Simulation summary

* diamond cubic Si [Fd-3m], Tc on Si's site, charge +1, spin 1, about Td symmetry, nucleus: Tc with 4 Si at 2.41 to 2.42 Å, part of the defect and with the most spin: r²SCAN on HSE06 geometries (remark: not fully relaxed) local spin population from Voronoi analysis 1.746 electrons